optB88-vdW run on Nb4 Pd9 Pt3 (No. 8) (remark: doubtful: it includes the strain energy of another functional's geometry) finished: E_form = -0.5 eV per atom
DFT-PBEsol run on C3 Ta1 V1 W1 (No. 156), Ti_{V} center, 1 in every 4 substituted finished: ΔE_sub = -1.2 eV
DFT-PBEsol run on In1 Mg7 (No. 12), Ag_{In} center, 1 in every 4 substituted finished: electronic DOS in a window of about ±0.4 eV centered on the Fermi energy = 0.419 states/eV per atom
DFT-HSE06 run on Ba1 La1 Ni1 O6 Ru1(100) slab (No. 82), film thickness 11.1 Å finished: surface energy σ = 1.1 J/m²